Computed values

bixbyite Y$_2$O$_3$, substitutional iron on the yttrium site (Fe$_{Y}$), on the 8a site with 6 O neighbours at a mean 2.28 Å | DFT (r2SCAN) | Bader charge of the Fe atom in charge state +2 1.98 e | Bader charge of the Fe atom in charge state +1 1.92 e | Bader charge of the Fe atom in charge state 0 1.86 e | Bader charge of the Fe atom in charge state -1 1.40 e | Bader charge of the Fe atom in charge state -2 0.80 e